DFT results

DFT-r2SCAN run on Lu-substituted wurtzite GaN (16.7% cation-site substitution), (0001)-oriented film at +2% biaxial strain, single Ga40Lu8N48 special quasirandom structure (remark: the same calculation in r2SCAN+rVV10 missed its lab check) finished: high-frequency dielectric constant perpendicular to the c axis = 5.76, electronic contribution-only relative permittivity ε∞,33, 3 ∥ c = 5.81